## Sc4SeS5 in C2/m
DD-RSH-CAM with spin-orbit coupling results
calculated difference between the lowest direct and fundamental band gaps (E_dir − Eg) in DD-RSH-CAM: 0.00 eV